Formula; Symmetry; System; Theory; Remark; Result
bare amorphous Al2O3; -; "surface O atom (bonded to 2 Al, and to B of the adsorbate; 0.3 Å below the adsorbate-free surface's top heavy atom) beside intact adsorbed BCl3, coverage 0.90 per nm²"; r²SCAN on r²SCAN+rVV10 geometries; "one small patch, and a learned potential made the glass; at best metastable, as a reacted form is lower; a bond of the surface opens"; "Bader charge on O in the ground state -1.66 e; O Bader charge (core-hole state, incl. hole charge) -0.97 e"
bare monoclinic HfO2(-111); -; "O atom (bonded to C; one of 3 alike) of intact adsorbed dicobalt hexacarbonyl tert-butylacetylene, coverage 0.76 per nm²"; r²SCAN on r²SCAN+rVV10 geometries; at best metastable, as a reacted form is lower; "Bader charge on O in the ground state -1.21 e; initial-state ΔBE(O 1s) range across like atoms (max − min) 0.24 eV"
monoclinic ZrO2; P21/c; F on O's site next to Ga on Zr's site, charge -2, on the O site with 3 Zr at 2.05 to 2.16 Å; r2SCAN; -; "q_Bader(O) for one atom 2.3 Å from the defect center -1.29 e; q_Bader(O) for one atom 2.4 Å from the defect center -1.28 e; q_Bader(O) for one atom 2.5 Å from the defect center -1.32 e; q_Bader(Zr) for one atom 2.8 Å from the defect center 2.67 e; q_Bader(O) for one atom 2.9 Å from the defect center -1.33 e; q_Bader(O) for one atom 3.0 Å from the defect center -1.32 e"
(101) surface of α-cristobalite SiO₂ with a single-silanol density of 4.9 nm⁻²; -; "surface O atom (bonded to Si, and to Zr of the adsorbate; 0.3 Å below the adsorbate-free surface's top heavy atom) beside the adsorbed product of the step O-Zr(NEtMe)3* + NH3 → O-Zr(NH2)(NEtMe)2* + HNEtMe (earlier: Zr(NEtMe)4 binds at O-H and loses NEtMe as HNEtMe), 0.61 nm⁻² coverage"; r²SCAN on r²SCAN+rVV10 geometries; the product may have lower forms; "Bader charge on O in the ground state -1.50 e; O Bader charge (core-hole state, incl. hole charge) -0.85 e"